According to PET-OMAD-S (machine-learned potential), Zn4Bi2IBr (space group I-4) has a heat of formation of -0.13 eV atom⁻¹.
According to SevenNet-l3i5 (machine-learned potential), orthorhombic HfZr2Ta3Mn6 (space group Cmmm) has an isotropic shear modulus μ (Hill approximation) of 23.95 GPa, a Hill-averaged Young's modulus of 68.66 GPa, a highest Gamma-point phonon wavenumber of the calculated cell of 212.7 1/cm, an alloy formation enthalpy from the P4/mmm parent compounds HfTaMn2 and ZrTaMn2 of 0.853 meV/atom, a VRH Poisson's ratio of 0.433 and a polycrystalline P-wave velocity of 4.306 km/s.
At the HSE level, trigonal Ti3S2Se3Te (space group P3m1) (remark: doubtful: it includes the strain energy of another functional's geometry) shows a heat of formation of -1.25 eV atom⁻¹.
At the CHGNet 0.3.0 (machine-learned potential) level, T′-lanthanum cuprate (-0.75% biaxial strain in the (100) plane) shows a lowest optical phonon frequency at Γ (imaginary shown as negative) of 90.69 1/cm.
At the DFT-LDA level, monoclinic Ga3AlN2As2 (space group Cm) (on the lattice of Ga3AlN2P2) shows a density of states within about 0.2 eV of the Fermi energy of 0.059 states/eV per atom.
According to HSE, hexagonal NaCdP (space group P63/mmc) has a heat of formation of -0.33 eV atom⁻¹.
According to HISS, tetragonal LiZn2GaCd (space group I-4m2) (remark: doubtful: it relaxed to a cell whose proportions differ from the given one's by over 8%) has a calculated E_gap of 0.00 eV.
According to TPSS, TiSi2C3 (space group P3m1) (-3% uniaxial strain along [0001]) has a calculated E_gap of 1.24 eV.
According to RS-DDH, monoclinic CdSbO2F (space group P21/m) (+1% biaxial strain in the (100) plane) has a calculated Eg^dir of 3.943 eV.
According to GGA-PBEsol, tetragonal W4AlGe (space group I422) (on the lattice of Ta4AlGe) has a density of states within about 0.2 eV of the Fermi energy of 0.739 states/eV per atom.
At the optB88-vdW level, tetragonal HfRhAu2 (space group P4/mmm) shows a lowest optical phonon frequency at Γ (imaginary shown as negative) of 72.28 1/cm.
At the r²SCAN level, tetragonal BaAgSn3 (space group I4mm) shows a volume per atom of 29.0 Å³ per atom.
In experiments on BaTiO3 (tetragonal, P4mm) at ambient pressure, the smallest direct gap is 3.05 eV (single crystal, 298 K, from k^2 extrapolation, optical absorption edge). According to SCAN0, rhombohedral BaTiO3 (space group R3m) (at 5 GPa) has a calculated Eg^dir of 4.738 eV.
According to HSE, orthorhombic Ti3MoIr2 (space group Cmmm) (-1% biaxial strain in the (001) plane) has a density of states within about 0.2 eV of the Fermi energy of 0.229 states/eV per atom, a strain energy per atom of 4.782 meV/atom and a mean biaxial stress (tension positive) of -5.041 GPa.
According to MACE-MPA-0 (machine-learned potential), rhombohedral LaAuZn2 (space group R3m) (remark: without LO-TO splitting) has a maximum zone-center phonon frequency (no LO-TO splitting) of 158 1/cm.
According to r2SCAN+SOC, cubic Ti6MoSn (space group Pm-3) has a volume per atom of 17.2 Å³ per atom.